{"compound": "Sc₂InYN₄", "space_group": "P2/m, no. 10", "method": "r2SCAN meta-GGA", "effective mass of electrons [mₑ]": 0.33}
{"compound": "Sr2CrNbO6", "space_group": "C2/m", "system": "at 6 GPa", "method": "HSE06 hybrid DFT", "remark": "not the ground state", "a-axis lattice constant [Å]": 9.527, "unit-cell edge length b [Å]": 5.498, "c [Å]": 5.523, "ρ [g cm⁻³]": 5.861, "avg. NN distance r_NN [Å]": 2.072, "shortest O nearest-neighbour distance [Å]": 1.953}
{"compound": "Li₆PO₅F", "space_group": "F4̄3m, no. 216", "method": "SOGGA", "effective mass of electrons [mₑ]": 0.64}
{"compound": "Ga₂B₃P₅", "space_group": "Imm2, no. 44", "method": "r2SCAN meta-GGA", "bulk modulus B_0 [GPa]": 125}
{"compound": "Ba₂Y₂O₅", "space_group": "C2/m, no. 12", "system": "[100] axis strained by -4.5%, remaining dimensions unchanged", "method": "r2SCAN meta-GGA", "lowest zone-centre optic mode frequency (negative when imaginary) [cm-1]": 93.05, "mean clamped-ion dielectric constant": 3.979, "mean long-wavelength refractive index": 1.995}
{"compound": "Zr₂Ru₃PtSi₃", "space_group": "Amm2, no. 38", "method": "HSE06 hybrid DFT", "remark": "doubtful: it includes the strain energy of another functional's geometry", "formation energy from the elements [eV atom⁻¹]": -0.9}
{"compound": "Li₃Lu₂ScTe₆", "space_group": "P3̄1m, no. 162", "method": "r2SCAN meta-GGA", "effective mass of electrons [mₑ]": 0.56}
{"compound": "Sr₂ZnSe₂F₂", "space_group": "P4̄m2, no. 115", "method": "GGA-PBEsol", "V/N [Å3/atom]": 20}
{"compound": "AgCu3Ga2", "space_group": "P3m1", "system": "on the lattice of AgCu3Al2", "method": "DFT-LDA", "calculated E_g [eV]": 0.0}
{"compound": "Sr2ThLi2S5", "space_group": "C2/m", "method": "r2SCAN meta-GGA", "V/N [Å3/atom]": 23}
{"compound": "Rb₃RhH₆", "space_group": "Fm3̄m, no. 225", "system": "-0.8% uniaxial strain parallel to [110]", "method": "GGA-PBEsol", "total energy per atom referenced to zero strain [meV/atom]": 0.113, "σ (uniaxial, tension positive) [GPa]": -0.283}
{"compound": "Ag₃SnF₇", "space_group": "Cm, no. 8", "system": "at 4 GPa", "method": "GGA-PBEsol", "lowest zone-centre optic mode frequency (negative when imaginary) [cm-1]": 49.36}